crystal & space group & case & functional & remark & result \\
\hline
CuAl(11-20) surface & R-3m, rhombohedral & 6.9 Å film & WC & - & workfunction 4.3 eV \\
CrB-type NbB(001) surface & - & 9.5 Å film & PBE & - & surface energy 3.2 J m⁻² \\
orthorhombic MgSiN2 & Pna21 & (010) surface, 6.5 Å film & rev-vdW-DF2 & doubtful: it includes the strain energy of another functional's geometry & surface energy 2.3 J m⁻² \\
Cd$_{2}$Mg$_{3}$Hg$_{5}$S$_{8}$TeSe & Pm, monoclinic & - & PBEsol & - & formation energy from the elements -0.6 eV per atom \\